Calculated properties

With DFT-r2SCAN, we obtain for a neutral vacant Pd site (5-fold site) in tetragonal Ga1 Ge1 La1 Pd2 in P4/nmm, No. 129 (supercell of 30 atoms) a mean density of states in a window of roughly ±0.4 eV centred on E$_{F}$ of 0.648 states/eV per atom.

Calculations on monoclinic Ag7 Au2 Ga2 in C2/m, No. 12 with DFT-r2SCAN yield an average volume per atom of 17 Å³/atom.